Simulation summary

## gaseous W(CO)5(NH3)⁻, doublet, in loosely held pieces, anion of: amminepentacarbonyltungsten
ωB97X-D3(BJ) results
shortest W-C distance: 1.948 Å
W-N distance: 3.500 Å